Computed values

With rev-vdW-DF2, we obtain for cyclo[CH(Si)CHCHCHCH] adsorbed on Si-terminated PtSi(011) (axes b < a < c) a net adsorbate charge (Bader partitioning of the electron density) of -0.57 e, a work function shift on adsorption at 1 adsorbate per 1.58 nm² of -0.52 eV and a highest adsorbate normal-mode frequency (harmonic approximation) of 3108 cm-1.
Calculations on C2 on the (110) surface of tungsten with rev-vdW-DF2 yield a net adsorbate charge (Bader partitioning of the electron density) of -1.57 e, a work function shift on adsorption at 1 adsorbate per 1.14 nm² of 0.09 eV and a highest adsorbate normal-mode frequency (harmonic approximation) of 1338 cm-1.
Calculations on GeCl4 adsorbed on Si(100)-(2×1), with one H on each dimer atom (coverage 0.85 per nm², intact) with r2SCAN+rVV10 (remark: at best metastable, as a reacted form is lower in r2SCAN+rVV10) yield a Bader net charge on the adsorbed molecule or its fragments of -0.02 e and a vacuum level shift upon adsorption of -0.01 eV.
Calculations on RhCl(CO) adsorbed on Rh(111) with an N precoverage of 6.0 nm⁻² (supercell area of 1.01 nm²) with rev-vdW-DF2 (remark: the layer has a lower arrangement that the search missed) yield a net adsorbate charge (Bader partitioning of the electron density) of 0.13 e, a work function shift upon adsorption of -0.12 eV and a highest adsorbate normal-mode frequency (harmonic approximation) of 2010 cm-1.
Calculations on MeSH adsorbed on bare cubic TaN(100), distorted (intact molecule, surface coverage 0.65 nm^-2) with r2SCAN+rVV10 (remark: the thin slab distorts; the surface is metastable, as it has a lower form) yield a Bader net charge on the adsorbed molecule or its fragments of 0.01 e and a Δφ upon adsorption of -0.38 eV.
With rev-vdW-DF2, we obtain for cyclo[C(CC)CCCHCHCH](ads) on Mo(321) a net adsorbate charge (Bader partitioning of the electron density) of -2.61 e, a work function shift on adsorption at 1 adsorbate per 1.11 nm² of -0.21 eV and a highest adsorbate normal-mode frequency (harmonic approximation) of 3073 cm-1.
Calculations on Ru(CH3)Cl3 on the (0001) surface of ruthenium with rev-vdW-DF2 yield a net adsorbate charge (Bader partitioning of the electron density) of -1.02 e, a work function shift on adsorption at 1 adsorbate per 1.02 nm² of -0.43 eV and a highest adsorbate normal-mode frequency (harmonic approximation) of 2998 cm-1.
Calculations on SiFN(CH3)2 adsorbed on Si-terminated IrSi(011) (axes b < a < c) with rev-vdW-DF2 yield a net adsorbate charge (Bader partitioning of the electron density) of 0.49 e, a work function shift on adsorption at 1 adsorbate per 1.57 nm² of -0.54 eV and a highest adsorbate normal-mode frequency (harmonic approximation) of 3031 cm-1.